DFT results

HSE06 gives the (100) surface of YNbN2 (Pnma) (14.0 Å film) (remark: doubtful: this k-mesh is coarse for a metal) a work function Φ of 3.86 eV.
r²SCAN predicts that Pb substituting for Al (site 3 of 3) in InGaAl2P4 (P-4m2) (1 in 8) has a calculated largest energy gap near the Fermi level of 0.766 eV and a calculated electronic gap between occupied and empty levels of 0.000 eV.
r²SCAN predicts that a Zr dopant on a Hf site (ZrHf) (site 2 of 2) in GaHf4N2Sn (P-6m2, No. 187) (1-in-16 replacement) (remark: doubtful) has a density of electronic states g(E) within roughly 0.4 eV on either side of the Fermi level of 0.343 states/eV per atom.
N12-SX gives Cd2P2Ra (P-3m1, No. 164) a calculated electronic band gap of 1.36 eV.
r²SCAN predicts that a film, in (100) orientation, of Au4InPd (≈9-Å-thick layer with the outermost Au substituted by Ag, indices in the ordered crystal's lattice basis) has a work function Φ of 4.25 eV.
HSE06 gives the (001) surface of Ir5Al6 (Immm) (6.3 Å film) a density of electronic states g(E) within roughly 0.2 eV on either side of the Fermi level of 0.269 states/eV per atom.
r²SCAN predicts that a neutral As vacancy (site 2 of 3) in Ga5AlP3As3 (P3m1) (36-atom cell, from the pure elements) (remark: doubtful) has a defect formation energy of 3.64 eV.
GGA-PBEsol gives the AgPdSn2(10-10) surface (P-3m1, No. 164) (10.8-Å-thick slab) a density of electronic states g(E) within roughly 0.2 eV on either side of the Fermi level of 0.537 states/eV per atom.
BEEF-vdW gives Sb substituting for Te (next to 2 Nb and 1 V) in a sheet of Nb3VTe8 (12.5% Sb) (remark: not the ground state; doubtful) a work function Φ of 4.88 eV.
r2SCAN+SOC gives the (110) surface of TaRh5Ga4 (P4/mmm) (6.2 Å film) (remark: doubtful) a density of electronic states g(E) within roughly 0.2 eV on either side of the Fermi level of 0.624 states/eV per atom.
MS-PBEl gives neutral W on the Ta site (WTa) in SSe3TaW (P-3m1, No. 164) (36-atom simulation cell, with respect to the elemental phases) (remark: doubtful: it includes the strain energy of another functional's geometry) a defect formation energy of 0.69 eV.
r²SCAN gives the Al3CuIr2Ru2(10-10) surface (R-3m, No. 166) (4.9-Å-thick slab) a surface energy γ of 2.72 J m-2.
r²SCAN predicts that the CaGa2LaPd4(11-20) surface (P-6m2, No. 187) (8.7-Å-thick slab) has a surface energy γ of 1.12 J m-2.
r2SCAN+rVV10+SOC predicts that neutral Cd on the Pb site (CdPb) (site 2 of 4) in Cd2Pb4SnTe7 (Cm, No. 8) (42-atom simulation cell, with respect to the elemental phases) (remark: doubtful: it includes the strain energy of another functional's geometry) has a defect formation energy of 0.14 eV.
TASK predicts that a two-dimensional (2D) nanosheet of PtS2 (P6_3mc, No. 186) (4-layer-thick film) (remark: doubtful) has an electron affinity of 4.76 eV.
HSE06 predicts that neutral Ag on the Sr site (AgSr) in AgBaSbSr (F-43m, No. 216) (supercell size: 32 atoms) (remark: doubtful: the k-mesh, or the interpolation on it, may be too coarse) has a calculated largest energy gap near the Fermi level of 0.496 eV.
OFR2 gives OSU (P4/nmm, No. 129) (remark: doubtful) a density of electronic states g(E) within roughly 0.2 eV on either side of the Fermi level of 0.891 states/eV per atom and an electron spin polarization in an energy window around E_F of 90.89 %.
SCAN+rVV10 predicts that the (010) surface of MgTe (Pmmn) (7.0 Å film) has an electron affinity of 3.19 eV.
LDA gives the CoRu4Ta2Ti3(110) surface (P4mm, No. 99) (4.3-Å-thick slab) (remark: doubtful: it includes the strain energy of another functional's geometry) a surface energy γ of 2.65 J m-2.
PBEsol+D3(BJ) predicts that InAl4P4As (R3m) has a calculated electronic band gap of 1.14 eV.
HSE06 predicts that Ta4Mo4Si4BC11 (P3m1) has a density of electronic states g(E) within roughly 0.4 eV on either side of the Fermi level of 0.308 states/eV per atom.
SevenNet-l3i5 (machine-learned potential) predicts that FHfS2Tl (P2_1/m, No. 11) has a cell volume per atom of 24.4 Å3/atom.
r²SCAN gives BiPd4Pt (C2/m, No. 12) a unit-cell parameter a of 4.950 angstrom, a unit cell dimension b of 8.591 angstrom and a unit cell dimension c of 4.898 angstrom.
r²SCAN predicts that neutral Sn on the Ca site (SnCa) (9-fold site) in Ca5SbSn2 (I4/mcm, No. 140) (32-atom simulation cell, with respect to the elemental phases) has a defect formation energy of 1.29 eV.
HSE06 predicts that a neutral missing P atom (VP) (site 3 of 4) in Ga6InP7 (Imm2, No. 44) (supercell size: 28 atoms) has a calculated largest energy gap near the Fermi level of 0.413 eV and a calculated electronic gap between occupied and empty levels of 0.000 eV.
r²SCAN predicts that Al substituting for Cd in MgCdZn2S4 (P3m1) (1 in 4) has a unit-cell parameter a of 3.937 angstrom, a unit cell dimension c of 12.89 angstrom, an average distance from the dopant site to its 4 nearest neighbors of 2.282 angstrom and a change in average atomic volume of -0.453 %.
HSE06 predicts that neutral S on the Cd site (SCd) (site 4 of 5) in Cd5S3Te2 (Cm, No. 8) (30-atom simulation cell, with respect to the elemental phases) has a defect formation energy of 2.86 eV.
HSE06 predicts that an In dopant on an Al site (InAl) in Ag2AlS4Tl (I-4, No. 82) (1-in-4 replacement) has a calculated electronic gap between occupied and empty levels of 1.401 eV.
GGA-PBEsol predicts that the (0001) surface of Pt3Au2 (R-3m) (11.6 Å film) has a work function Φ of 6.04 eV.
rVV10 predicts that a Cl dopant on a Se site (Cl_{Se}) (next to 1 Mo and 2 V) in MoSe4V (Pmma, No. 51) (x_Cl = 6.25%) (remark: doubtful) has a net spin magnetization integrated over the cell of 0.799 μB.
HSE06 gives the Hf4N4Sc(001) surface (I4/m, No. 87) (6.7-Å-thick slab) a calculated electronic band gap of 0.00 eV.
r²SCAN predicts that a neutral missing Hf atom (VHf) (3-fold site) in GaHf4N2 (P2_1/m, No. 11) (28-atom simulation cell, with respect to the elemental phases) has a defect formation energy of 2.13 eV.